PtSiSn (space group R-3m) by r²SCAN -> main component V$_{zz}$ of the EFG tensor at Pt -3.42 ×10²¹ V/m², (V$_{xx}$ − V$_{yy}$)/V$_{zz}$ at the Pt site 0.00
In0.1875Ga0.8125N/In0.125Al0.25Ga0.625N on GaN(0001) by HSE06 with spin–orbit coupling (remark: this method failed a lab check: barrier for holes) -> valence band lineup (In$_{0.1875}$Ga$_{0.8125}$N measured from In$_{0.125}$Al$_{0.25}$Ga$_{0.625}$N) 0.255 eV
Cu$_2$MnSe$_2$SnTe$_2$ (space group C2) by r²SCAN with spin–orbit coupling -> m$_L$(Mn) with the spin axis along [0.68 0 1] 0.021 μB, orbital magnetic moment of manganese with spins along the b axis 0.017 μB
BaCa2Zn (space group P4/mmm) by r²SCAN -> main component V$_{zz}$ of the EFG tensor at Ca -0.01 ×10²¹ V/m², main component V$_{zz}$ of the EFG tensor at Zn 0.60 ×10²¹ V/m²
GaGeLaY (space group Amm2) by r²SCAN -> atomic volume 25.5 A^3/atom
FeGa$_2$Ir$_4$Mg (space group P4/mmm), 193Ir Mössbauer spectrum by r²SCAN -> quadrupole splitting ΔE$_Q$ of Ir -0.17 mm/s, main component V$_{zz}$ of the EFG tensor at Ir -1.05 ×10²¹ V/m², (V$_{xx}$ − V$_{yy}$)/V$_{zz}$ at the Ir site 0.65
Cl$_6$HgKPa (space group P-31c) by r²SCAN+rVV10 -> Hg quadrupolar coupling constant C$_Q$ (absolute value) 17.0 MHz, highest-frequency Hg NQR line 8.50 MHz
CoRuIr2O8 (space group Cmmm) by r²SCAN+U -> main component V$_{zz}$ of the EFG tensor at Ir -19.4 ×10²¹ V/m², (V$_{xx}$ − V$_{yy}$)/V$_{zz}$ at the Ir site 0.69, Ir quadrupolar coupling constant C$_Q$ (absolute value) 383 MHz, highest-frequency Ir NQR line 206 MHz
O$_8$V$_2$W (space group Cm), vanadium-on-tungsten antisite defect, in the growth regime where the defect forms most readily by r²SCAN with HSE06 band edges -> midgap formation energy 1.31 eV
CdGeN$_2$ (cadmium germanium nitride) (space group Pna2$_1$), point defect N$_{\mathrm{i}}$ by r²SCAN with HSE06 band edges (remark: further charges may be stable) -> classical barrier for nonradiative electron capture in the +2 charge state 0.07 eV
AuBr$_2$ClFr (space group I4/mmm) by r²SCAN+rVV10 shifted to the HSE06 gap -> linear absorption coefficient (direct transitions, 589 nm) 40 per μm
IrP$_2$ (iridium diphosphide) (space group P2$_1$/c), point defect H$_{\mathrm{i}}$ by HSE06 (remark: further charges may be stable) -> (+/−) charge transition level above the VBM 0.97 eV, (+/−) charge transition level below the CBM 0.20 eV
GeInPdPt$_4$ (space group P4/mmm) by r²SCAN -> Ge quadrupolar coupling constant C$_Q$ (absolute value) 1.16 MHz, highest-frequency Ge NQR line 0.194 MHz
Ba$_2$InNbO$_6$ (barium indium niobate) (space group Fm-3m), point defect v$_{\mathrm{O}}$, in the growth regime where the defect forms most readily by r²SCAN with HSE06 band edges (remark: further charges may be stable) -> midgap formation energy 0.47 eV
CuNi$_2$O$_6$Te (space group P1) by r²SCAN+U -> Cu RMS displacement per axis at 0 K 0.040 Å, Ni RMS displacement per axis at 0 K 0.039 Å, Te RMS displacement per axis at 0 K 0.028 Å, O RMS displacement per axis at 0 K 0.053 Å
Cd$_4$HgS$_5$ (space group R3m) by HSE06 with spin–orbit coupling -> intrinsic Seebeck coefficient at 900 K with DOS scattering -843 μV K⁻¹
24R-silicon carbide, point defect v$_{\mathrm{Si}}$, site 3a: 0 0 0.71 by HSE06 -> (+/0) charge transition level above the VBM 1.98 eV, (+/0) charge transition level below the CBM 0.63 eV, (0/−) charge transition level above the VBM 2.03 eV, (0/−) charge transition level below the CBM 0.58 eV
AgBi$_6$Ir (space group C2/m), 193Ir Mössbauer spectrum by r²SCAN+rVV10 -> quadrupole splitting ΔE$_Q$ of Ir -0.70 mm/s, main component V$_{zz}$ of the EFG tensor at Ir -4.45 ×10²¹ V/m², (V$_{xx}$ − V$_{yy}$)/V$_{zz}$ at the Ir site 0.38
FeGa$_{12}$Mn (space group Pm) by r²SCAN -> total DOS at the Fermi energy 0.40 per eV per atom, unenhanced Sommerfeld coefficient γ 13.0 mJ/(mol K²)
AuNi$_2$Rh (space group P4/mmm) by r²SCAN -> main component V$_{zz}$ of the EFG tensor at Au 9.31 ×10²¹ V/m², (V$_{xx}$ − V$_{yy}$)/V$_{zz}$ at the Au site 0.00, Au quadrupolar coupling constant C$_Q$ (absolute value) 123 MHz, highest-frequency Au NQR line 61.6 MHz
Ir$_2$TiZr$_2$ (space group Immm) by r²SCAN -> main component V$_{zz}$ of the EFG tensor at Ir -14.7 ×10²¹ V/m², (V$_{xx}$ − V$_{yy}$)/V$_{zz}$ at the Ir site 0.31, Ir quadrupolar coupling constant C$_Q$ (absolute value) 291 MHz, highest-frequency Ir NQR line 148 MHz
Ca$_2$SrZn (space group Immm) by r²SCAN -> calculated VBM–CBM gap 0.00 eV
MnZn$_3$Zr$_4$ (space group P4/mmm) by r²SCAN with spin–orbit coupling -> MCA constant -0.42 MJ/m³, MAE -0.38 meV per magnetic atom
RhSnF6 (space group P-1) by r²SCAN shifted to the HSE06 gap -> direct-transition absorption onset at α = 10 × 10⁴ cm⁻¹ 5.69 eV